When Si substituting for Ga (site 3 of 4) in Ga4Al3Sb7 in Cm (1 in 12) is calculated with r2SCAN+D3(BJ)-ATM, the computed maximum gap around the Fermi energy is 0.246 eV and the computed occupied-unoccupied gap is 0.000 eV.